{"formula": "B20 PtAl", "case": "(001) surface plane, thickness t = 9.7 Å", "xc": "DFT (PBEsol)", "vacuum work function [eV]": 4.58}
{"formula": "MnNi₅", "sg": "Cmmm, no. 65", "case": "(100) surface plane, thickness t = 7.0 Å", "xc": "r2SCAN meta-GGA", "vacuum work function [eV]": 4.55}
{"formula": "Ba8Pt3Pd2", "sg": "C2/m", "case": "(110) surface, 15.3 Å film", "xc": "HISS", "remark": "doubtful: the differences between the cells may be largely numerical noise or rounding", "vacuum work function [eV]": 2.25}
{"formula": "Nb₃Rh₇", "sg": "C2/m, no. 12", "case": "(100) surface plane, thickness t = 20.6 Å", "xc": "DFT (PBEsol)", "vacuum work function [eV]": 4.10}